We ran r2SCAN+rVV10 on 2H-VSe2 and found that its hole mass (in the ab plane) is 1.9 m_e and its hole mass (along c) is 1.7 m_e. We ran r2SCAN+rVV10 on RbCmS2 (space group P63/mmc) and found that its hole mass (in the ab plane) is 0.68 m_e and its hole mass (along c) is 23 m_e.